According to DFT-r2SCAN, Mg4TeSe2S (space group No. 121) has a volume of 27 Å3/atom.
According to DFT-r2SCAN, Ta4Ga2C (space group No. 164) has a volume of 16 Å3/atom.